DFT results

With rev-vdW-DF2, we obtain for the fragmentation of surface-bound Mo(NH)Br into surface-bound MoBr and NH on the (001) face of beta-Mo2N terminated by molybdenum and nitrogen (remark: the surface itself rearranges; a much lower path may exist) a stretched Mo-N bond length in the TS geometry (bond breaking) of 2.52 angstrom, a TS imaginary mode frequency with a frozen slab (absolute value) of 121 cm⁻¹, a total net Bader charge of the adsorbed species in the TS geometry of -0.78 e and a ΔZPE‡ (forward) of -0.02 eV.